crystal  space group  theory  density [g/cm^3]  energy relative to the most stable decomposition products [meV per atom]  E_coh [eV atom⁻¹]  electronic density of states at the Fermi level N(E_F) [per eV per atom]
GaTi8N4  I4/m  r2SCAN meta-GGA  5.20  49  5.96  0.51